{"compound": "low-density amorphous InGaZnO₄ (5.53 g/cm³)", "system": "Ga atom (neighbours O at 1.80, 1.84 and 1.87 Å; H at 1.72 Å; nearest metal In at 3.15 Å; 1.72 Å from the defect) at an O vacancy holding one H (charge -1; as H on metal; the missing O was bonded to 2 In, 1 Ga and 1 Zn; nearest metals Zn at 1.9 Å, Ga at 2.0 Å, In at 2.6 Å, In at 2.8 Å and Ga at 3.2 Å)", "method": "r2SCAN ΔSCF", "remark": "not checked against measurements; a learned potential made the glass; metals trap two of the electrons, and in HSE06 such forms are almost never as stable as charge +1; without the cell's charged background, about 0.2 eV higher per unit of positive charge", "core-level Ga 2p binding-energy shift (relative to its element's mean in the defect-free film) [eV]": 0.26}
{"compound": "amorphous Ga₂O₃", "system": "Ga atom (neighbours O at 1.85, 1.85 and 1.86 Å; H at 1.57 Å; nearest metal Ga at 3.06 Å; 1.57 Å from the defect) at an O vacancy holding one H (charge +1; as H on metal; the missing O was bonded to 4 Ga; nearest metals Ga at 1.8 Å, Ga at 2.1 Å, Ga at 2.2 Å, Ga at 2.3 Å and Ga at 3.4 Å)", "method": "r2SCAN ΔSCF", "remark": "not checked against measurements; a learned potential made the glass; without the cell's charged background, about 0.2 eV higher per unit of positive charge", "core-level Ga 2p binding-energy shift (relative to its element's mean in the defect-free film) [eV]": -0.01}
{"compound": "amorphous In-Ga-Zn oxide (In:Ga:Zn = 2:1:2)", "system": "Ga atom (with a share of the trapped electrons; neighbours O at 1.90, 1.93, 1.93 and 2.11 Å; nearest metal Zn at 2.52 Å; 1.67 Å from the defect) at an O vacancy (charge 0; the missing O was bonded to 1 In, 1 Ga and 2 Zn; nearest metals Zn at 1.5 Å, Ga at 1.7 Å, In at 1.9 Å, Zn at 2.6 Å and Zn at 3.6 Å)", "method": "r2SCAN ΔSCF", "remark": "not checked against measurements; a learned potential made the glass", "core-level Ga 2p binding-energy shift (relative to its element's mean in the defect-free film) [eV]": -0.22}
{"compound": "amorphous In-Ga-Zn-O (In:Ga:Zn = 1:2:1)", "system": "Ga atom (neighbours O at 1.84, 1.87, 2.02 and 2.08 Å; H at 1.60 Å; nearest metal Ga at 3.08 Å; 1.6 Å from the defect) at interstitial H (charge -1; as H on metal; nearest metals Ga at 1.6 Å, Ga at 2.4 Å, Ga at 2.7 Å, Ga at 2.8 Å and Zn at 3.4 Å)", "method": "HSE06 ΔSCF on r2SCAN geometries", "remark": "not checked against measurements; a learned potential made the glass; usually not the lowest form at this charge; without the cell's charged background, about 0.2 eV higher per unit of positive charge", "core-level Ga 2p binding-energy shift (relative to its element's mean in the defect-free film) [eV]": -0.56}
{"compound": "amorphous In-Ga-Zn-O (In:Ga:Zn = 2:1:1)", "system": "Ga atom (neighbours O at 1.88, 1.89, 1.91, 1.96 and 2.19 Å; nearest metal Zn at 2.94 Å), quenched, defect-free, sample ID 5", "method": "r2SCAN ΔSCF", "remark": "not checked against measurements; a learned potential made the glass", "core-level Ga 2p binding-energy shift (relative to its element's mean in the defect-free film) [eV]": -0.22}
{"compound": "wurtzite GaN", "space_group": "P63mc", "system": "Ge on Ga's site, charge +1, atom: Ga with 4 N at 1.93 to 1.99 Å, 3.2 Å from the defect", "method": "HSE06 ΔSCF on r2SCAN geometries", "remark": "such values missed their lab check, which had only other elements", "core-level Ga 2p binding-energy shift (relative to the perfect crystal) [eV]": 0.50}
{"compound": "cubic gallium arsenide", "system": "C substituting for As, charge -1, atom: Ga with 1 C at 2.05 Å and 3 As at 2.52 Å, 2.0 Å from the defect", "method": "PBEsol ΔSCF on r2SCAN geometries", "remark": "such values missed their lab check, which had only other elements; one k-point can split like atoms by about 0.3 eV", "core-level Ga 2p binding-energy shift (relative to the perfect crystal) [eV]": -0.30}
{"compound": "In-Ga-O in the amorphous phase (In:Ga at. ratio 1:1)", "system": "Ga atom (neighbours O at 1.82, 1.84, 1.90 and 1.91 Å; nearest metal In at 3.17 Å; 2.36 Å from the defect) at interstitial H (charge +1; as a hydroxyl; nearest metals Ga at 2.4 Å, In at 2.7 Å, Ga at 3.0 Å, Ga at 3.0 Å and In at 3.1 Å)", "method": "LAK ΔSCF on r2SCAN geometries", "remark": "not checked against measurements; a learned potential made the glass; without the cell's charged background, about 0.2 eV higher per unit of positive charge", "core-level Ga 2p binding-energy shift (relative to its element's mean in the defect-free film) [eV]": 0.59}